Calculated properties

When orthorhombic DyPt2Si (space group Pnma, #62) is calculated with PBE, the ρ is 13.64 g cm⁻³, the E_hull (compound itself excluded from the hull) is -36 meV atom⁻¹ and the density of states at the Fermi level is 0.39 per eV per atom.